compound & symmetry & method & electronic DOS in a window of about ±0.4 eV centered on the Fermi energy [states/eV per atom] \\
\hline
Ta2WGe3Si3 & No. 5 & MS-B86bl & 0.300 \\